Yb2C (space group P-3m1) by r2SCAN → bulk modulus B 34 GPa
Ni$_{3}$Ga$_{2}$GeSi$_{3}$ (space group Cmce, No. 64) by r2SCAN → cell volume per atom 13.5 Å^3/atom
KTl$_{7}$U$_{2}$O$_{10}$ (space group P1, No. 1), O-site N (NO) by the study of a defect (r2SCAN, against HSE06's band edges) → defect formation energy E$_{f}$ (E$_{F}$ at midgap, most favorable chemical potentials) 3.18 eV
Li2Ga2TiGeO8 (space group P212121) by r2SCAN → total magnetic moment per atom 0.00 μ_B/atom
V2B5 (space group P6/mmm) by r2SCAN → total magnetic moment per atom 0.00 μ_B/atom
RhCu7Al6 (space group R-3m) by r2SCAN → total magnetic moment per atom 0.00 μ_B/atom
NaSc₆RuI₁₂ (space group R3) by HSE06 → theoretical E$_{g}$^dir 1.19 eV
TmAl$_{2}$Ge$_{2}$ (space group P6$_{3}$/mmc, No. 194) by r2SCAN (remark: 4f moments left out) → total magnetic moment per atom 0.00 μ_B/atom
(0001) CoZn$_{3}$ surface (space group P6$_{3}$/mmc, No. 194) by r2SCAN+rVV10 → surface energy 1.34 J/m²
KB4P5 (space group P2221) by HSE06 → theoretical E$_{g}$^dir 2.57 eV
(011) LiMgMnIn$_{12}$Ga$_{2}$As$_{16}$ surface (space group C2, No. 5) by r2SCAN → adsorption energy of the undissociated H$_{2}$O molecule with the r²SCAN meta-GGA -1.15 eV
Ca2FeCrO5 (space group Pmc21) by r2SCAN+U → min(E$_{non}$-FM) − E$_{FM}$ -117 meV per magnetic atom
Ga$_{2}$Se$_{2}$S (space group R3m, No. 160) by r2SCAN+rVV10 → cell volume per atom 22.1 Å^3/atom
Ru$_{2}$TaWO$_{8}$ (space group Imm2, No. 44) by r2SCAN → site magnetic moment (max.) 0.33 μB, magnetic polarization J 0.09 T, absolute spin polarisation at the Fermi level 100 %, min(E$_{non}$-FM) − E$_{FM}$ 13 meV per magnetic atom
Ca$_{2}$Gd$_{3}$Bi$_{3}$TeO$_{13}$ (space group C2/m, No. 12) by HSE06 (remark: the magnetic order is undecided) → site magnetic moment (max.) 6.88 μB, magnetic polarization J 0.00 T, min(E$_{non}$-FM) − E$_{FM}$ -1 meV per magnetic atom
(310) Sr$_{3}$SnSeS$_{3}$ surface (space group Pm$\bar{3}$m, No. 221) by r2SCAN → surface energy 0.47 J/m²
NbPo$_{2}$ (space group P6$_{3}$/mmc, No. 194), non-spin-polarized by r2SCAN+rVV10 → theoretical energy band gap 0.00 eV
CsThSbTe (space group R3m) by r2SCAN+rVV10 → theoretical energy band gap 1.28 eV
La$_{2}$Se$_{2}$S (space group Pnma, No. 62) by r2SCAN+rVV10 → total magnetic moment per atom 0.00 μ_B/atom
Tl$_{2}$HoInS$_{4}$ (space group R$\bar{3}$m, No. 166) by r2SCAN+rVV10 → volumetric mass density 6.90 g cm⁻³, decomposition energy ΔE$_{d}$ (compound minus competing phases) 5 meV atom⁻¹
Ta$_{12}$InGa$_{3}$SnC$_{8}$ (space group P3m1, No. 156) by r2SCAN → total magnetic moment per atom 0.00 μ_B/atom
La6Cu16Al7 (space group Fm-3m) by r2SCAN → volumetric mass density 6.66 g cm⁻³, cohesive energy 4.10 eV atom⁻¹, density of states at the Fermi level 0.60 per eV per atom
FeCo$_{2}$Si$_{3}$ (space group Cmmm, No. 65), compare: mixture by LDA against the same mixture relaxed again → ΔE$_{LDA}$ vs. competing-phase mixture 144 meV atom⁻¹
In$_{4}$N$_{3}$ (space group I$\bar{4}$m2, No. 119) by r2SCAN+rVV10 → formation energy per atom -0.09 eV atom⁻¹